First-principles data

| compound | space group | functional | remark | heat of formation [eV per atom] |
|---|---|---|---|---|
| TiRh2Li | P4/mmm | r2SCAN meta-GGA | - | -0.67 |
| BaRu2S4O2 | C2 | MACE-MPA-0 (machine-learned potential) | doubtful: it relaxed to a cell whose proportions differ from the given one's by over 8% | -0.85 |
| BeZnSe2 | Pna21 | OFR2 | doubtful: it includes the strain energy of another functional's geometry | -0.80 |
| Zn3InAlSe6 | R3 | r2SCAN meta-GGA | - | -0.84 |
| LiAuTe2 | P3m1 | SevenNet-l3i5 (machine-learned potential) | - | -0.22 |
| Ca4Mg2Sb3As | Cm | r2SCAN meta-GGA | - | -1.11 |
| HfAuZn | P-6m2 | DFT-LDA | - | -0.46 |
| Ta3Pd | Pm-3n | HSE06 hybrid DFT | doubtful: it includes the strain energy of another functional's geometry | -0.21 |